First-principles data

capacitor at V = 0 (film: wurtzite Al₀.₆₇Sc₀.₃₃N (0001), both electrodes: TiN (111) with Ti termination), 8 cation planes thick, ordered alloy with zigzag chains of the rarer cation, rock-salt TiN strained to fit the film, abrupt single-domain model, with 1/3 N removed and 1/3 O added for each outermost cation at its top interface, polarized toward the top interface by PBEsol on r2SCAN+rVV10 geometries (remark: not checked against measurements; the electrode is strained by up to 5.6%) -> out-of-plane internal field E_int in the film (positive if parallel to the polarization) 0.9 MV/cm
4H-SiC (P63mc), Mg on Si's site next to interstitial F, 4H polytype, charge +1, C1 but nearly Cs symmetry, local vibrational mode: the 3rd highest of 5, mostly of atoms other than the defect's F and Mg, in a phonon gap by RPBE at r2SCAN's lattice (remark: its lab check passed, but had no case like this; the ground state's spin is unsure) -> mode frequency (harmonic) 662 cm^-1
H interstitial in amorphous In-W-O (In:W = 14:1), averaged across samples by HSE06 + transition-state theory with r2SCAN prefactors (remark: a learned potential made the glass; the activation energy is too high, to judge by measurements on In-Ga-Zn oxides) -> log₁₀(D / cm² s⁻¹) in charge state +1 at 100 °C -18.2, log₁₀(D / cm² s⁻¹) in charge state +1 at 200 °C -14.7, log₁₀(D / cm² s⁻¹) in charge state +1 at 300 °C -12.4, log₁₀(D / cm² s⁻¹) in charge state +1 at 400 °C -10.8
amorphous oxide with a metal composition of In:Ga:Zn = 1:2:1, Ga atom (bonded to 5 O at 1.88 to 2.04 Å), pristine, quenched model 7 by r2SCAN with semicore states (remark: such values missed their lab check; a learned potential made the glass; the sign means little, as η is near 1) -> ⁷¹Ga C_Q 9.4 MHz
monoclinic HfO2 (P21/c), Ca on Hf's site next to Si on Hf's site, charge -1, spin 1/2, about C1 symmetry, nucleus: O with 1 Si at 1.73 Å, 1 Hf at 2.24 Å and 1 Ca at 2.78 Å, with the most spin by HSE06 hybrid DFT (remark: this charge is never the stable one) -> l = 1 component of the spin population in the atom's PAW sphere 0.424 electrons
wurtzite AlN with Li on 2.08% of the cation sites and Hf on 4.17% of the cation sites, stress-free, one quasi-random Al45Hf2LiN48 cell, uniform polarization reversal through the layered hexagonal structure by GGA-PBEsol (remark: not checked against measurements) -> energy barrier for polarization reversal 150.7 meV per formula unit, relative energy of the reversed state (initial state = 0, dopants not redistributed) -1.9 meV per formula unit, spontaneous polarisation along c, taken as half the switched charge 130.0 μC/cm²
fcc Cu Σ5(310)[001] STGB (F on a host site at the boundary), fluorine at an areal density of one atom per 0.20 nm² of interface, tensile loading normal to the interface at 0 K, no transverse strain allowed, 40-site bicrystal with a minimum width of 3.6 Å and interfaces 12 Å apart by GGA-PBEsol (remark: not checked against measurements; usually a few % past an instability) -> ideal strength in tension, taken as the highest normal stress 13.5 GPa
an O vacancy near the interface of SiO2 on the polar faces of GaN, 6.1 Å into the amorphous SiO2 from interface 1, the Ga face, (0001), of GaN against SiO2, total charge +1, reaction: Si-H-Si → Si-Si + H on a nearby anion by HISS (remark: one path at one site in one model; the products have a lower arrangement; not checked against measurements) -> ΔE = E_final − E_initial 1.45 eV
O vacancy with added H and OH near the interface of HfO2/SiO2 on Si(001), d = 0.1 Å from interface 1 (upper Si(001)/a-SiO₂ interface) into amorphous SiO₂ by HSE06 hybrid DFT (remark: one site in one model; a lower structure may be missing; not checked against measurements) -> ΔE_rxn for passivation against H₂ and O₂ molecules at a mid-gap E_F of Si (negative exothermic) -3.28 eV, passivation reaction energy (negative if exothermic) from H2O (Fermi level at mid-gap of Si) -0.66 eV
ruthenium monosilicide (Pm3̄m), vacancy-mediated Fe diffusion, occupying the Ru lattice site, associated with a missing Ru atom by r2SCAN meta-GGA -> q_Bader(Fe) at the transition state -0.32 e, μ(Fe) at the transition state 0.75 μ_B, saddle-point relaxation volume -1.6 Å^3, d_min(Fe-Si) at the TS 2.40 Å, d_min(Fe-Ru) at the TS 2.82 Å
individual indium atom on otherwise adsorbate-free NiSi(010) (Pnma indexing, smallest lattice constant b) by r2SCAN+rVV10 (remark: probably depends on the cell's size; the thin slab distorts; the surface is metastable, as it has a lower form) -> minimum adatom–Si distance at the TS of the lowest-barrier hop 2.64 Å, Δz from the clean surface's topmost atom, at the saddle point of the hop with the lowest activation energy 1.80 Å, Bader charge at the saddle point for the most favorable hop 0.37 e, Hirshfeld spin moment (absolute value) of the diffusing adatom at the top of the lowest hopping barrier 0.00 μ_B
bare β-Ga2O3(010), C atom (bonded to 2 O and C, and to O of the surface) of intact adsorbed acetic acid, coverage 0.73 per nm² by PBEsol ΔSCF on r2SCAN+rVV10 geometries (remark: not checked against measurements; the surface is metastable, as it has a lower form; at best metastable, as a reacted form is lower; a bond of the surface opens) -> C 1s core-level shift (CLS) from the line of C with bonds to 2 O and to C in gas-phase AcOH -0.51 eV
otherwise H-covered Si(110), band of the umbrella of CH3 bonded to Si (one mode per cell) at the reacting site after the step SiH3CH3(g) → SiH2CH3* + H* (at two bonded surface atoms (bare Ge and bare Ge)), 1.3 nm² cell by GGA-PBEsol (remark: not checked against measurements; the product may have lower forms; rough, from few k-points) -> IR intensity per cell summed over both in-plane directions 3.8 km/mol
SiH₃CH₃* → CH₃* + SiH₃* on tetragonal WSi₂(112) (Si-terminated) with 6.4 Br/nm² preadsorbed, surface cell area 1.24 nm² by harmonic transition-state theory on RPBE//rev-vdW-DF2 (remark: the layer has a lower arrangement that the search missed; the surface itself rearranges; the layer rearranges into a higher form than its reference, and a lower one may exist; only an estimate, as no saddle converged) -> log10(reaction probability per collision from the gas) at 300 °C, site blocking by the layer ignored -37.2
gas-phase abstraction Ti(N(CH3)2)2Cl2 + O → Ti(CH3NCH2)(N(CH3)2)Cl2 + OH by r2SCAN-D4//ωB97X-D3(BJ) (remark: the same calculation in ωB97M-V missed its lab check on activation energies; the saddle lies below the separated products) -> transition-state enthalpy relative to the separated reactants at 298 K for the triplet pathway -243.7 kJ mol⁻¹
one F atom on free-standing single-layer 1H-MoS₂ bearing one top-face O-for-S substitution by rev-vdW-DF2 on r2SCAN+rVV10 geometries (remark: r2SCAN+rVV10 missed the one such barrier measured; partly strain, at r2SCAN+rVV10's lattice constant) -> energy relative to an adatom on the pristine sheet, at the transition state for passing through 3.04 eV